formula & symmetry & case & method & remark & density of states within about 0.4 eV of the Fermi level [states/eV per atom] \\
\hline
HfZrTi₆Mn₄ & I4/mmm, No. 139 & at a pressure of 10 GPa & DFT-PBEsol & doubtful: the average over energy may be far from the value at the Fermi level itself, and can even change the other way & 1.155 \\